First-principles data

Crystal; Space group; System; Functional; Calculated band gap [eV]; experimental value
WO3; Pm-3m; -; HSE06; 1.74; WO3 (γ, monoclinic I): band gap 2.6 eV (298 K)
ordered MgTe0.25Se0.75; No. 186; -; PBE0; 4.04; -
B3P2Sb; No. 44; -; r2SCAN; 0.72; -
ordered Sc0.75Ga0.25N; No. 65; -; MGGAC; 1.17; -
MoGaOI4; No. 5; -; r²SCAN+rVV10; 0.00; -
HfZrS4; P-3m1; -; MN12-SX; 1.85; -
Li2GeSe2Te; No. 44; under biaxial strain of +3% in the (001) plane, other dimensions fixed; HSE06; 1.72; -
Nb4GeC2Sb; No. 187; -; HSE06; 0.00; -
MgSe; No. 11; at 1.5 GPa; HSE06; 2.71; MgSe (zinc blende, F-43m) at ambient pressure: band gap 4.05 eV (300 K)
Zn2GeTe4; No. 121; -; r2SCAN; 0.81; -
KInS2; R3m; -; TPSSh; 2.89; -
MgScZr; No. 129; -; r2SCAN; 0.00; -